DFT results

w-AlN with mutually compensating cation and nitrogen vacancies (2.08% and 2.08% of the respective sublattices), stress-free, Al47N47 cell by r2SCAN+rVV10 -> mean qB(Al) 2.50 e, mean qB(N) -2.50 e
layered hexagonal Al0.75Sc0.25N alloyed with Y (8.33% of the cation sublattice), flat layers imposed, clamped to the wurtzite phase's (0001) plane at +3% biaxial strain, one quasi-random Al32Sc12Y4N48 cell by r2SCAN+rVV10 -> mean qB(Al) 2.51 e, mean qB(Y) 1.94 e, mean qB(Sc) 1.87 e, mean qB(N) -2.30 e
B-doped wurtzite AlN with B on 8.33% of cation sites, (0001) film at -1% biaxial strain, one quasi-random Al44B4N48 cell by r2SCAN+rVV10 -> mean qB(Al) 2.50 e, mean qB(B) 2.20 e, mean qB(N) -2.48 e
Ga-doped wurtzite Al0.67Sc0.33N with Ga on 25% of cation sites, stress-free, one quasi-random Al20Sc16Ga12N48 cell by r2SCAN+rVV10 -> mean qB(Al) 2.49 e, mean qB(Ga) 1.64 e, mean qB(Sc) 1.89 e, mean qB(N) -2.08 e